Simulation summary

* intermediate in the aqueous oxidation of the Si-H bond of Si(OSiH3)3-H (a cluster model of silicon's native oxide) by H2O2 with NH3, 3 further explicit waters, etchant at 1 mol/L, its parts already together, multistep oxidation; at this point: adduct: ωB97M-V/SMD//B3LYP-D4 Si(central)–H(leaving) Wiberg index 0.80, IAO partial charge of the central Si 1.60 e, leaving H atom charge (IAO) -0.23 e
* Σ35 (513)[11-2] symmetric tilt grain boundary in fluorite NiSi2: r2SCAN + Landauer transport (remark: this method missed its lab check on pure metals' clean boundaries; a lower structure may exist) ASR (area-specific resistance) 3.89 fΩ m², mean electron reflectivity 67.9 %, G/A (Landauer) 0.1747 ×10¹⁵ S/m²
* CO2* decomposition into CO* and O* on rhodium (111) precovered with 6.0 CO nm⁻², in-plane cell area 1.01 nm²: RPBE//rev-vdW-DF2 reverse activation energy relative to the separately adsorbed products 1.16 eV, transition-state energy relative to the gas-phase reactant 1.45 eV, transition-state destabilization relative to the clean surface, both energies referenced to the gas (positive = less stable) 0.37 eV
* gaseous Ta(NH2)4, name: tetraamidotantalum: PBE0-D3(BJ)//ωB97X-D3(BJ) (remark: not checked against measurements; the ion is at best metastable) EA_adiab -0.42 eV, vertical electron detachment energy of the anion 0.43 eV
* free-standing cubic (P-43m) ZrO2(111) slab with 3 cation layers, no adsorbates, symmetry imposed: HSE06 on r2SCAN+rVV10 geometries (remark: not checked against measurements; keeps its phase only while its symmetry is held; the k-mesh can miss a band edge) depth of the valence band maximum below the higher of the two surface vacuum levels 7.75 eV, ionization potential (IP) at the face with the lower vacuum level 7.70 eV, χ (face with higher E_vac) 2.41 eV, electron affinity of the surface with the lower vacuum level 2.36 eV, computed Eg (counting any surface states) 5.34 eV
* gaseous CHBrI2⁺, doublet, rearranged, cation of: bromodiiodomethane: ωB97X-D3(BJ) distance between the carbon and hydrogen atoms 1.084 Å, distance between the carbon and bromine atoms 1.871 Å, shortest C–I interatomic distance 2.119 Å
* amorphous multicomponent oxide with In, Ga and Zn cations in a mole ratio of 5:1:3, O atom (of those within 4 Å) whose 1s level changes most at an O vacancy holding one H (charge -1; with two electrons trapped on metals): r2SCAN (remark: such values missed their lab check; a learned potential made the glass; most sites may ionize in a larger cell; most sites are probably less stable than at charge +1) mean absolute nuclear quadrupole coupling constant C_Q of oxygen-17 across 6 sites 3.49 MHz, smallest magnitude of C_Q = e²qQ/h for ¹⁷O among 6 sites 2.26 MHz, 6-site maximum of the magnitude of C_Q = eQV_zz/h for O-17 5.09 MHz, 1σ variation over 6 sites in the unsigned ¹⁷O NMR quadrupolar coupling C_Q 1.25 MHz
* layered hexagonal (held flat) AlN, stress-free: PBEsol unit-cell edge length a 3.301 Å, cell length c 4.143 Å
* the reaction H2O* + I* → HI* + OH* on Al/Ni-terminated NiAl(110): RPBE//rev-vdW-DF2 (remark: not checked against measurements) reaction energy E_rxn, non-interacting separate adsorbates 1.09 eV
* bare (110) face of RuAl, Cl atom (in Cl2MoO2; bonded to Mo, and to Ru of the surface) of reacted MoO2Cl2 (split into Cl2MoO (on Al and Ru) and O (on Al and Ru)), surface coverage 1.00 nm⁻²: PBEsol ΔSCF on r2SCAN+rVV10 geometries (remark: its lab check passed, but had no case like this; other products may be lower) binding energy of the Cl 2p3/2 photoemission line (zero at the Fermi level, calibrated using one measured line) 198.88 eV
* CH3CH2CHC adsorbed on Ru/Si-terminated CsCl-type RuSi(110): rev-vdW-DF2 closest C(ads)–Si(surf) contact 1.84 Å, closest C(ads)–Ru(surf) contact 2.08 Å, length of the longest C-C bond within the adsorbed species 1.53 Å
* the gas-phase dissociative ionization e⁻ + IrHCl2 → IrHCl + Cl⁺ + 2 e⁻: B2GP-PLYP-D3(BJ)//ωB97X-D3(BJ) (remark: not checked against measurements) minimum energy thermochemically required for the reaction at 0 K 16.65 eV
* Al in Fm-3m, in tension along [221], other stresses relaxed: RPBE (remark: not checked against measurements) critical engineering strain εc at peak tensile stress 12.5 %
* 4H-SiC, point defect Cu_Si, 4H polytype, charge -1, spin 1, on the hexagonal site of Si, about C3v symmetry, nucleus: Si with 4 C at 1.82 to 1.90 Å, 3.04 Å from the atom with the most spin, mean of 3 alike: PBEsol on HSE06 geometries (remark: not fully relaxed) atomic spin population (Voronoi partitioning) 0.009 electrons
* reaction 2 RuAl(s) + Al(CH3)3(g) → Ru2Al3(s) + 3/4 C(s) + 9/4 CH4(g): rev-vdW-DF2 (remark: this method missed its lab check, putting depositions too far uphill) electronic energy of reaction -2.11 eV, Gibbs reaction energy at 200 °C, all gases at 1 bar each -2.40 eV, Gibbs reaction energy at 300 °C, all gases at 1 bar each -2.47 eV, Gibbs reaction energy at 400 °C, all gases at 1 bar each -2.52 eV
* one added water molecule (whole or as two hydroxyls) in amorphous In-Ga oxide (In:Ga = 1:2), at a site beside a void where it rests at charge 0 as two hydroxyls, with O bonded to Ga at 1.92 Å, Ga at 2.12 Å, In at 2.48 Å, and O bonded to Ga at 1.98 Å, Ga at 1.98 Å, Fermi level at the conduction band minimum, against water vapour: HSE06 (relaxed in HSE06) (remark: a learned potential made the glass; not checked against measurements, and a related check on crystals missed; without dispersion; one site in one model) E_f (q = 0) -0.92 eV
* Si vacancy with added 2 H near the interface of HfO2/SiO2 on Si0.75Ge0.25(001) strained to Si, 3.1 Å inside Si0.75Ge0.25 from interface 1, the top Si0.75Ge0.25 (001) surface capped by SiO2: HISS (remark: one site in one model; one charge is only metastable; the same calculation in HSE06 missed its lab check) thermodynamic charge-state transition energy (-1/-2) from the valence band top of Si0.75Ge0.25 1.52 eV
* adsorbed Mo atom on C-covered Mo(110) (C coverage 7.1 nm⁻²), in-plane cell area 1.12 nm²: rev-vdW-DF2 (remark: the surface itself rearranges; the layer rearranges into a lower form than its reference; the layer has a lower arrangement that the search missed; the search may have missed a lower arrangement of the layer; may include a further rebuilding of the surface) q_ads (Bader) 0.96 e, work-function difference between the surface with and without the adsorbate -0.06 eV, upper end of the adsorbate's harmonic vibrational spectrum 251 cm-1
* one Cl atom on free-standing pristine monolayer 1H-WS2, where it lands: r2SCAN+rVV10 perpendicular distance to the sheet mid-plane 3.98 Å, atoms-in-molecules (Bader) charge of the chlorine atom -0.33 e, magnetic moment in the PAW sphere of Cl 0.42 μB, d_min(guest Cl–sheet S) 2.47 Å, largest sheet-atom displacement 0.05 Å, net spin moment 1 μ_B
* rhombohedral InGaZnO4 (R3m) with Sb substituting for 25% of the Zn (3.1×10²¹ dopants per cm³), gallium and zinc occupying different crystal layers, neutral dopant superlattice, r2SCAN cell parameters of the undoped host, site symmetry m (Cs), SOC excluded: r2SCAN (remark: not checked against measurements; its carriers are neither clearly free nor bound) doped-to-undoped conduction band velocity ratio at the filling level for one electron per dopant, corrected for supercell band folding 0.83, Bloch spectral weight of the unfolded CB where EF would lie if each dopant donated one electron 63 %, proportion of conduction-band wavefunction weight on Sb sites at EF assuming one electron per dopant 12 %, wavefunction weight of the undoped conduction band on the replaced atom, at the nominal Fermi level for one electron per impurity atom 1.9 %
* the aqueous cleavage of the Ge-O bond of Ge(OH)2F-OSiH3 (a cluster model of SiGe's oxide) by acid hydrolysis with H3O⁺, 3 further explicit waters, etchant at 1 mol/L, associative path: PBE0-D3(BJ)/SMD//B3LYP-D4 (remark: this method missed its lab check; probably too high, as the hydronium must stay beside the bond) ΔG(separated reactants → reactant complex) at 25 °C 25.1 kJ/mol, Gibbs free energy of the first transition state (Ge-O bond formation) relative to the separated reactants at 25 °C 44.8 kJ/mol, relative Gibbs energy of intermediate 1 (adduct, 25 °C, separated reactants = 0) 32.4 kJ/mol, ΔG(separated reactants → TS2) at 25 °C with 2 H transfers in TS2 47.9 kJ/mol, G(INT2, adduct) − G(separated reactants) at 25 °C 47.2 kJ/mol, Gibbs energy ΔG of the Ge–O bond-breaking transition state TS3 at 25 °C referenced to infinitely separated reactants 51.3 kJ/mol
* dissociation of adsorbed HCO to adsorbed CO and H on Sc/Si-terminated ScSi(010) (unit cell with c < a < b): harmonic transition-state theory on RPBE//rev-vdW-DF2 (remark: the program warned about an electronic state) log10 of the forward rate constant in s⁻¹ at 200 °C 9.1, log10 of the forward rate constant in s⁻¹ at 300 °C 9.9, log10 of the forward rate constant in s⁻¹ at 400 °C 10.4, log10 of the site-normalized backward rate constant in s⁻¹ at unit coverages, 300 °C 7.5
* As2Se3 (amorphous), reaction As-As + H2O → As-OH + H-As of one molecule with one As-As bond, at one 2.52 Å bond picked for a low transition state, with the attacked As bonded to 2 Se and 1 As, and the leaving As to 2 Se and 1 As at angles of 86° and 96° to the bond: transition-state theory on r2SCAN+rVV10 (remark: not checked against measurements; a learned potential made the glass; other bonds change too; may be several orders of magnitude too high; the highest of 2 saddles; includes a lasting rearrangement of the glass; no tunnelling or back reaction) common logarithm of the rate per bond in s⁻¹ at sorption equilibrium with 1 bar of gas at 25 °C -13.9
* gaseous Ir(CO)2(NO), name: dicarbonyl(nitrosyl)iridium: ωB97M-V without VV10//ωB97X-D3(BJ) (remark: not checked against measurements) electronic contribution to the mean static polarizability 13.2 Å^3
* CHCC/CoSi2(111) (Si-terminated): r2SCAN+rVV10//rev-vdW-DF2 (remark: the same calculation in rev-vdW-DF2 missed its lab check) E_f (vs. CH4(g), H2(g)) 5.43 eV
* formation of neutral F and a weakly bound [SiF3(thf)]⁻ fragment cluster by DEA to SiF4(thf) in the gas phase, thf: tetrahydrofuran: r2SCAN-D4//ωB97X-D3(BJ) (remark: not checked against measurements) minimum energy thermochemically required for the reaction at 0 K 4.59 eV
* gas-phase dissociation SiCl3(StBu)⁺ → SiCl3⁺ + StBu: ωB97M-V//ωB97X-D3(BJ) (remark: not checked against measurements) ΔE_diss(0 K) 2.54 eV
* gas-phase reaction TeHEt → Te + C2H6: ωB97M(2)//PBE0-D3(BJ) (remark: not checked against measurements; the products need a change of spin) ΔH‡_298K for a single step 161.1 kJ/mol
* Si(110) with a full monolayer of H in on-top sites, band of the Si-H stretch of SiH bonded to three Si (the higher in wavenumber of 2 such; one mode per cell) at the reacting site after the step Si-H* + SiMe3(NMe2) → Si-SiMe3* + HNMe2, in-plane cell area of 1.3 nm²: r2SCAN+rVV10 (remark: the product may have lower forms) vibrational frequency in the harmonic approximation 2220 cm-1, Morse estimate of the anharmonic vibrational wave number 2148 cm-1, harmonic vibrational frequency upon H-to-D isotopic substitution 1595 cm-1
* θ-Al2O3, (F_O + V_O) complex, most favourable atomic arrangement for each defect charge: HSE06 (remark: the supercell may bias an open shell's anisotropy; not checked against measurements) ΔE^f (q = 0, hydrostatic, ΔV/V0 = -1.5%) 20 meV, ΔE^f (q = 0, hydrostatic, ΔV/V0 = +1.5%) -28 meV, E_form(ε_biax = -2%) − E_form(ε_biax = 0), (001) plane, q = 0 -113 meV, ΔE^f (q = 0, σ ∥ [100], ε = -1%) 14 meV, ΔE^f (q = 0, σ ∥ [100], ε = +1%) -17 meV
* aqueous cleavage of the Si-Si bond of Si(OSiH3)(SiH3)(OH)-SiH3 (a cluster model of silicon with oxygen) by HF, microsolvated by 3 extra waters, 1 mol/L etchant, associative route: ωB97M-V/SMD//B3LYP-D4 (remark: this method missed its lab check; the change with temperature is unreliable) Gibbs free energy of activation ΔG‡ at 80 °C for the greatest climb from the reactants or any previously reached minimum 83.0 kJ/mol, base-10 logarithm of the per-bond Eyring rate in s⁻¹ at 80 °C and an etchant concentration of 1 mol L⁻¹ 0.6
* the reaction Ta(NH2)I3* → Ta(NH2)I2* + I* on N-terminated ε-TaN(10-11): rev-vdW-DF2 (remark: this method puts whole depositions too far uphill) reaction energy E_rxn, non-interacting separate adsorbates -0.50 eV